With r²SCAN+rVV10, we obtain for a free-standing (111) film of 5 cation layers cut from polar orthorhombic (Pca21) HfO2 (polar axis c, with 1 × (O replaced by N on the positive face and O replaced by F on the negative face) per 45 Å² cell) (remark: not checked against measurements; the k-mesh can miss a band edge) a bulk-referenced electron affinity (positive polarization face) of 1.91 eV and an electron affinity from the bulk CBM at the negative polar surface of 2.29 eV. Calculations on an isolated slab with 8 metal-atom layers built from bulk P42/nmc ZrO$_2$ in the (101) orientation (indexed on a 3.6 × 3.6 × 5.2 Å cell, with 4 × (O replaced by 2 F) on each face per 45 Å² cell) with one-shot HSE06 on r²SCAN+rVV10 orbitals and geometries (remark: not checked against measurements; it may have no barrier to the lower form; only metastable; the k-mesh can miss a band edge) yield an electron affinity χ referenced to the bulk CBM on the side with the higher vacuum level of 4.18 eV and a depth of the bulk conduction band minimum below vacuum on the lower-vacuum-level side of 4.15 eV. With one-shot HSE06 on r²SCAN+rVV10 orbitals and geometries, we obtain for an isolated slab with 6 metal-atom layers built from bulk P21/c Hf$_{0.5}$Zr$_{0.5}$O$_2$ in the (100) orientation (Hf and Zr in alternate planes, with 1 × (O replaced by NH) on each face per 27 Å² cell) (remark: not checked against measurements; sensitive to the arrangement of H; the k-mesh can miss a band edge) an E$_{ea}$ relative to the bulk conduction-band edge (mean of both sides) of 1.63 eV.